{"compound": "wurtzite CoO(0001) with 5.7 bridging OH per nm² (a model of cobalt's native oxide)", "system": "HfCl4 adsorbed on a full inhibitor layer of 3-hexyne (bound by hexyne + H* → C6H11*; 2.8 per nm²), 1.40 nm² cell", "method": "r2SCAN+rVV10", "shortest distance from the molecule's Hf to an inhibitor's H [Å]": 2.89, "height of the precursor's Hf above the undisturbed layer's top heavy atom [Å]": 2.3, "net Bader charge of the adsorbed molecule [e]": 0.00}
{"compound": "hydroxylated (-111) surface of monoclinic HfO2 with terminal and bridging OH coverages of 2.3 and 2.3 nm⁻², respectively", "system": "tetrakis(dimethylamido)hafnium adsorbed on a full inhibitor layer of aniline (bound by aniline + OH* → C6H6N* + H2O; 4.6 per nm²), less one molecule per cell,, lateral cell area: 1.31 nm²", "method": "r2SCAN+rVV10", "shortest distance from the molecule's Hf to an inhibitor's H [Å]": 3.07, "height of the precursor's Hf above the undisturbed layer's top heavy atom [Å]": 2.9, "net Bader charge of the adsorbed molecule [e]": 0.00}